Simulation summary

crystal	case	functional	remark	result
thermal ALD of CuAl on Al/Cu-terminated η2-CuAl(001) (axes b < c < a) from Cu(P(CH3)3)Cp, then AlCl3, then H2	doses: 10 Pa for 2 s then 100 Pa for 10 s then 100 Pa for 10 s, with 5 s purges	a mean-field microkinetic model on rev-vdW-DF2 (worse than guessing on published processes)	this model missed its lab check; the precursor already loosens a ligand as it lands; the model has no sink for the precursor's carbon, so any that stays limits growth; saturation is unsure, as dense layers rebuild the surface; no growth of CuAl, with solid C favoured; that may be false, as this functional puts deposition too far uphill	net Al growth per cycle at 200 °C 0.00 atoms/nm²; net Cu growth per cycle at 200 °C 0.11 atoms/nm²
thermal ALD of CuAl2 on Al/Cu-terminated θ-CuAl2(101) from Cu(hfac)(vtms), then Al(CH3CH(CH2)CH3)3	doses: 10 Pa for 2 s then 100 Pa for 10 s, with 5 s purges, hfac: hexafluoroacetylacetonate, vtms: vinyltrimethylsilane, SiC5H12	a mean-field microkinetic model on optB88-vdW//rev-vdW-DF2 (worse than guessing on published processes)	this model missed its lab check; the precursor already loosens a ligand as it lands; the model has no sink for the precursor's carbon, so any that stays limits growth; saturation is unsure, as dense layers rebuild the surface; no growth of CuAl2, with solid C favoured; that may be false, as this functional puts deposition too far uphill; the co-reactant alone keeps depositing its own metal	net Al growth per cycle at 200 °C 0.00 atoms/nm²; net Cu growth per cycle at 200 °C 0.00 atoms/nm²; net Al growth per cycle at 300 °C 0.00 atoms/nm²; net Cu growth per cycle at 300 °C 0.00 atoms/nm²; net Al growth per cycle at 400 °C 0.00 atoms/nm²; net Cu growth per cycle at 400 °C 0.00 atoms/nm²
thermal ALD of NiAl on Al-terminated NiAl(100) from Ni(tmeda)Cl2, then AlCl3, then H2	doses: 10 Pa for 2 s then 100 Pa for 10 s then 100 Pa for 10 s, with 5 s purges, tmeda: tetramethylethylenediamine	a mean-field microkinetic model on r²SCAN+rVV10//rev-vdW-DF2 (worse than guessing on published processes)	this model missed its lab check; growth from the precursor alone may be false; the precursor already loosens a ligand as it lands; the model has no sink for the precursor's carbon, so any that stays limits growth; the precursor may be bound too weakly, as this method favours another spin; self-limited growth, off the film's composition	net Al growth per cycle at 300 °C 0.035 atoms/nm²; net Ni growth per cycle at 300 °C 0.52 atoms/nm²
thermal ALD of Ni2Al3 on Al-terminated Ni2Al3(10-11) from Ni(PF3)4, then Al(CH3)2Cl, then H2	doses: 10 Pa for 2 s then 100 Pa for 10 s then 100 Pa for 10 s, with 5 s purges	a mean-field microkinetic model on RPBE//rev-vdW-DF2 (worse than guessing on published processes)	this model missed its lab check; saturation is unsure, as dense layers rebuild the surface; no growth of Ni2Al3; that may be false, as this functional puts deposition too far uphill	net Al growth per cycle at 100 °C -0.0069 atoms/nm²; net Ni growth per cycle at 100 °C 0.00 atoms/nm²